crystal, case, theory, remark, Bader charge of the reacting H atom at the transition state [e], Bader charge of the reacting Al atom at the transition state [e], Bader charge of the reacting C atom at the transition state [e]
monoclinic HfO2(001) hydroxylated to 7.6 bridging OH/nm², "reaction O-H* + AlEt3 → O-AlEt2* + C2H6 (first ligand exchange), periodic cell with a 1.06 nm² cross section", r2SCAN+rVV10, charges from the smooth valence density, 0.43, 2.33, -0.50